Simulation summary

ScAlCO (R-3m); GW (G0W0@r2SCAN); theoretical E$_{gap}$: 1.5 eV